{"compound": "Ba₅Au₂Ga", "space_group": "Fmmm", "system": "silver dopant on a gold site (Ag(Au)), 1 of 8 replaced", "method": "BEEF-vdW", "remark": "doubtful: it includes the strain energy of another functional's geometry", "substitution energy [eV]": 0.98}
{"compound": "AuAgIn₄", "space_group": "P4/mmm", "method": "OFR2", "density of states within about 0.2 eV of the Fermi level [states/eV per atom]": 0.359}
{"compound": "Pb₃SnSe₃Te", "space_group": "P4mm", "system": "(110) surface, 6.3 Å thick", "method": "r2SCAN meta-GGA", "ionization energy [eV]": 4.03}
{"compound": "Hf₃TaS₂Se₆", "space_group": "P2/m", "system": "two-dimensional crystal, 1L", "method": "HSE06+D3(BJ)", "calculated band gap [eV]": 0.00}
{"compound": "NaMg₂AlS₄", "space_group": "I4̄2m", "system": "(100) surface, 15.0 Å thick", "method": "HSE06 hybrid DFT", "ionization energy [eV]": 6.67}
{"compound": "CaRh₂GaGe", "space_group": "I4mm", "system": "neutral rhodium-site vacancy (V(Rh)), periodic cell with 25 atoms", "method": "r2SCAN meta-GGA", "density of states within about 0.4 eV of the Fermi level [states/eV per atom]": 0.452}
{"compound": "SrPt5", "space_group": "P6/mmm", "system": "neutral Pt vacancy (8-fold site), 36-atom cell, Sr-rich", "method": "DFT-LDA", "remark": "doubtful: it includes the strain energy of another functional's geometry", "formation energy [eV]": 1.96}
{"compound": "Sc₅Co₂Au", "space_group": "Fmmm", "system": "copper dopant on a gold site (Cu(Au)), 1 of 4 replaced", "method": "optPBE-vdW", "density of states within about 0.4 eV of the Fermi level [states/eV per atom]": 1.106}
{"compound": "HfCoSi", "space_group": "Pnma", "system": "tungsten dopant on a hafnium site (W(Hf)), 25% W doping", "method": "AM05", "density of states within about 0.4 eV of the Fermi level [states/eV per atom]": 0.603}
{"compound": "MgPb2S3", "space_group": "Immm", "system": "(001) surface, 12.2 Å film", "method": "DFT-LDA", "ionization energy [eV]": 4.86}
{"compound": "Fe₆Pt₅Ni", "space_group": "Immm", "method": "DFT (PBEsol)", "magnetic moment [μB per atom]": 1.60}
{"compound": "KBiSeTe", "space_group": "R3m", "system": "(112̄0) surface, 8.7 Å thick", "method": "GAM", "ionization energy [eV]": 4.39}